rhombohedral MoTeO6 in R-3, No. 148 | r2SCAN+rVV10 | V/N: 11.8 Å³ per atom